Computed values

With BLYP, we obtain for a Nb dopant on a Sn site in SrLa$_{2}$SnO$_{6}$ in P2$_{1}$/c (1/4 substitution) a total magnetic moment per cell of 0.970 μB and a largest atomic spin magnetic moment of 0.628 μB.